Computed values

Task: estimate the rev-vdW-DF2 result for the band of the symmetric C-H stretch of CH2 bonded to C and N (mixed with the C-H stretch of CH3 bonded to N; one mode per cell) at the reacting site after the step N-Hf(NH2)(NEtMe)2* + NH3 → N-Hf(NH2)2(NEtMe)* + HNEtMe (earlier: Hf(NEtMe)4 binds at N-H and loses NEtMe as HNEtMe, then NH3 replaces the grafted group's NEtMe with NH2, releasing HNEtMe) on β-Si3N4(0001) functionalized with NH2 at 6.0/nm² and NH at 6.0/nm² (in-plane cell area of 1.5 nm²) (remark: not checked against measurements; the product may have lower forms).
Answer: infrared band strength per cell for out-of-plane polarisation 12 km/mol

Task: estimate the HISS result for an O vacancy complexed with Si replacing Zn (V_O–Si_Zn) in ZnO (spin-polarized, total moment 1 μB at charge state +3 and 0 μB at charge state +2) (remark: one charge is never the lowest (negative U); the pair isn't bound at some charges).
Answer: mass-weighted atomic displacement between the relaxed +3 and +2 charge states 4.88 amu^½ Å and ΔR_max between charge states +3 and +2 0.33 Å

Q: What does optB88-vdW on rev-vdW-DF2 geometries give for an ordered monolayer of the alcohol C8H18O (R-OH → RO* + H*, R = octyl, H* on a surface anion) on adsorbate-free MgO(100) (2-molecule cell, 3.25 molecules/nm²) (remark: not checked against measurements; protons moved, so the layer isn't quite the equation's product)?
A: The energy change per molecule on reaction of the gas with the uncoated surface (negative if energy is released) is -1.61 eV.

Task: estimate the HSE06 on r2SCAN geometries result for an O atom (bonded to 1 In and 2 Zn; 3.54 Å from the defect) at an O vacancy (charge 0; the missing O was bonded to 1 In and 3 Zn; nearest metals Zn at 1.5 Å, Zn at 1.7 Å, Zn at 1.8 Å, In at 2.8 Å and In at 2.9 Å) in amorphous In-Zn oxide (In:Zn = 1:2) (remark: such values missed their lab check; a learned potential made the glass).
Answer: ¹⁷O NMR quadrupolar coupling parameter C_Q 3.36 MHz

Task: estimate the HSE06 ΔSCF on r2SCAN geometries result for an O atom (neighbours Ga at 1.83 Å (which has 4 O), Zn at 1.89 Å (4 O), Zn at 1.90 Å (4 O)) in amorphous oxide of Ga and Zn in the atomic ratio 1:1 (defect-free, melt-quenched sample 3) (remark: not checked against measurements; a learned potential made the glass).
Answer: core-electron binding energy shift ΔCEBE of O 1s from the O mean in the defect-free film -0.24 eV

Task: estimate the r²SCAN result for a suspended (110)-oriented film, 3.95 nm in thickness, of OsSi [Pm-3m, No. 221] (19-layer slab) (remark: not checked against measurements).
Answer: excess energy with respect to bulk at 0 K 0.074 eV atom⁻¹ and excess energy per unit nominal surface area at 0 K 1.86 J/m^2

Task: estimate the r2SCAN on rescaled RPBE geometries result for interstitial S in Co [Fm-3m] (ferromagnetic, most stable site, S next to 6 Co, S taken from S2 gas) (remark: not checked against measurements; this functional tends to overestimate metals' moments).
Answer: solution energy without ZPE correction 2.39 eV and heat of solution with the ZPE correction calculated in RPBE 2.45 eV

Task: estimate the r2SCAN on r2SCAN+rVV10 geometries result for reacted SiH3Cl (split into SiH3 (on O) and Cl (on Hf)) on clean (-111)-oriented monoclinic HfO2 surface (0.76 nm⁻² coverage) (remark: other products may be lower).
Answer: adsorbate-induced VL shift vs. the surface before adsorption 0.07 eV